First-principles data

Calculations on a sheet of SrThBr6 (Pmma) (2 layers) with rVV10 yield an ionisation energy of 6.7 eV.